First-principles data

| crystal | symmetry | theory | result |
|---|---|---|---|
| YScCr2O8 | F222 | r²SCAN+U | per-atom electron population of the occupied Y(4d) states 1.1; yttrium 4d band centre (filled states only, valence band top at zero) -4.69 eV; per-atom electron population of the occupied Sc(3d) states 1.1; scandium 3d band centre (filled states only, valence band top at zero) -4.54 eV; per-atom electron population of the occupied Cr(3d) states 3.9; chromium 3d band centre (filled states only, valence band top at zero) -5.00 eV |
| Y$_2$Mn$_{17}$C$_2$ | No. 1 | r2SCAN meta-GGA | per-atom electron population of the occupied Y(4d) states 2.3; Y 4d-band center vs. E$_F$ (occupied states) -2.32 eV; per-atom electron population of the occupied Mn(3d) states 5.6; Mn 3d-band center vs. E$_F$ (occupied states) -3.02 eV; per-atom electron population of the occupied C(2p) states 3.6; C 2p-band center vs. E$_F$ (occupied states) -4.06 eV |
| Ca$_2$Pt$_4$GaSi$_3$ | No. 115 | r2SCAN meta-GGA | per-atom electron population of the occupied Pt(5d) states 9.1; Pt 5d-band center vs. E$_F$ (occupied states) -4.22 eV; per-atom electron population of the occupied Ga(4s) states 1.3; Ga 4s-band center vs. E$_F$ (occupied states) -7.02 eV; per-atom electron population of the occupied Ga(4p) states 2.4; Ga 4p-band center vs. E$_F$ (occupied states) -3.86 eV |
| Sr$_2$Cu$_4$Sb$_3$As | No. 115 | r2SCAN meta-GGA | per-atom electron population of the occupied As(4s) states 1.9; As 4s-band center vs. E$_F$ (occupied states) -10.90 eV; per-atom electron population of the occupied As(4p) states 4.0; As 4p-band center vs. E$_F$ (occupied states) -3.39 eV |